First-principles data

HSE06, intrinsic part, bands filled at 300 K gives BaCd2Bi2 (P-3m1) a spin Hall conductivity (HSE06) of 179 ħ/e S/cm and a HSE06 spin Hall conductivity with spin polarization parallel to the spin current of 127 ħ/e S/cm.

HSE06, intrinsic part, bands filled at 300 K gives monoclinic Bi$_{2}$Ta (C2/m) a spin Hall conductivity (HSE06) of -221 ħ/e S/cm and a HSE06 spin Hall conductivity with spin polarization parallel to the spin current of 410 ħ/e S/cm.

HSE06, intrinsic part, bands filled at 300 K predicts that tetragonal LiMgPt$_{3}$Zn (P4mm) has a spin Hall conductivity (HSE06) of 278 ħ/e S/cm and a HSE06 spin Hall conductivity with spin polarization parallel to the spin current of 85 ħ/e S/cm.

HSE06, intrinsic part, bands filled at 300 K predicts that tetragonal Ga$_{2}$Ir$_{3}$Zn (P4/mmm) has a spin Hall conductivity (HSE06) of 243 ħ/e S/cm and a HSE06 spin Hall conductivity with spin polarization parallel to the spin current of 63 ħ/e S/cm.

HSE06, intrinsic part, bands filled at 300 K gives Th2ReN3 (Immm, #71) a spin Hall conductivity (HSE06) of 22 ħ/e S/cm and a HSE06 spin Hall conductivity with spin polarization parallel to the spin current of 83 ħ/e S/cm.

HSE06, intrinsic part, bands filled at 300 K gives hexagonal HgNaSb (P6$_{3}$/mmc) a spin Hall conductivity (HSE06) of 308 ħ/e S/cm and a HSE06 spin Hall conductivity with spin polarization parallel to the spin current of 424 ħ/e S/cm.

HSE06, intrinsic part, bands filled at 300 K gives tetragonal Cu$_{2}$Pt$_{2}$Zn (I4/mmm) a spin Hall conductivity (HSE06) of 476 ħ/e S/cm and a HSE06 spin Hall conductivity with spin polarization parallel to the spin current of 101 ħ/e S/cm.

HSE06, intrinsic part, bands filled at 300 K predicts that NaPtAs (P213) has a spin Hall conductivity (HSE06) of 360 ħ/e S/cm and a HSE06 spin Hall conductivity with spin polarization parallel to the spin current of 89 ħ/e S/cm.

HSE06, intrinsic part, bands filled at 300 K gives hexagonal CdSbTl (P6$_{3}$/mmc) a spin Hall conductivity (HSE06) of 113 ħ/e S/cm and a HSE06 spin Hall conductivity with spin polarization parallel to the spin current of 43 ħ/e S/cm.